{"formula": "the product complex of the gas-phase ligand exchange Rh(acac)(cod) + BCl3 → Rh(cod)Cl + BCl2OC(CH3)(CHC(CH3)(O))", "case": "singlet; acac: acetylacetonate, cod: 1,5-cyclooctadiene", "xc": "ωB97X-D3(BJ)", "Rh–O distance (bond broken in the reaction) [Å]": 3.09, "Rh–O Mayer BO (bond cleaved in the reaction)": 0.00, "B–Cl distance (bond broken in the reaction) [Å]": 3.64, "B–Cl Mayer BO (bond cleaved in the reaction)": 0.00, "Rh-Cl internuclear distance for the bond formed in going from reactants to products [Å]": 2.35, "Mayer bond index of the Rh-Cl bond that the reaction creates": 0.72}